Simulation summary

the gas-phase abstraction Rh(C2H4)2(acac) + F → Rh(CH3C(O)CHC(CH2)O)(C2H4)2 + HF, acac: acetylacetonate | ωB97X-D3(BJ) | Hirshfeld charge on the Rh in the first product 0.36 e | F-H distance (new bond in the second product) 0.93 Å | F-H Mayer bond order (new bond in the second product) 0.97 | Hirshfeld charge on the F in the second product -0.22 e
gas-phase abstraction Rh(MeCp)(chd) + OH → Rh(cyclo[C(CH2)CHCHCHCH])(chd) + H2O, chd: 1,3-cyclohexadiene | ωB97X-D3(BJ) | Hirshfeld charge on the Rh in the first product 0.33 e | O-H distance (new bond in the second product) 0.96 Å | O-H Mayer bond order (new bond in the second product) 1.00 | Hirshfeld charge on the O in the second product -0.33 e
gas-phase abstraction Rh(EtCp)(CO)2 + H → Rh(cyclo[C(CHCH3)CHCHCHCH])(CO)2 + H2 | ωB97X-D3(BJ) | Hirshfeld charge on the Rh in the first product 0.21 e | H-H distance (new bond in the second product) 0.76 Å | H-H Mayer bond order (new bond in the second product) 1.00